Calculated properties

We ran DFT-PBE on Ta3IrB6 in Pmm2 and found that its formation energy is -0.60 eV/atom.
We ran DFT-r2SCAN on Ba6NiHgSn in #71 and found that its formation energy is -0.31 eV/atom.